DFT results

Task: estimate the r²SCAN result for ZrTiGe2Si2 (F222).
Answer: mean bond length at the Zr site for 10-fold coordination 2.813 angstrom

Task: estimate the r²SCAN result for a neutral C vacancy in Sr2Sc2CAs2 (P-6m2) (28-atom cell, from the pure elements).
Answer: formation energy E$_{f}$ 0.10 eV

Q: What does LDA give for a neutral O vacancy defect (5-fold site) in hexagonal CsLiSO$_{4}$ (lithium caesium sulphate) (P6$_{3}$) (28-atom supercell, elemental reference states) (remark: doubtful: it includes the strain energy of another functional's geometry)?
A: The formation energy E$_{f}$ is 3.61 eV.

Q: What does GGA-PBEsol give for a (110)-oriented surface of cubic LiZn (Pm$\bar{3}$m) (12.9 Å slab)?
A: The workfunction is 3.38 eV.

Task: estimate the GGA-PBEsol result for a neutral Al vacancy defect (site 2 of 6) in triclinic GaAl$_{6}$PAs$_{6}$ (P1) (28-atom supercell, elemental reference states).
Answer: formation energy E$_{f}$ 4.12 eV

Q: What does GGA-PBEsol give for Cu substituting for Zn in Mg2ZnO3 (P-3m1) (1 in 6) (remark: doubtful)?
A: The calculated largest spacing between adjacent energy levels near the Fermi level is 0.911 eV.

Q: What does LDA give for a (100)-oriented surface of orthorhombic GaAl$_{2}$PAs$_{2}$ (Imm2) (8.0 Å slab) (remark: doubtful: it includes the strain energy of another functional's geometry)?
A: The surface energy γ is 0.93 J m-2.

Task: estimate the GGA-PBEsol result for a (101)-oriented surface of tetragonal MoNi (P4/mmm) (8.6 Å slab).
Answer: DOS near E$_{F}$ (about ±0.2 eV) 0.996 states/eV per atom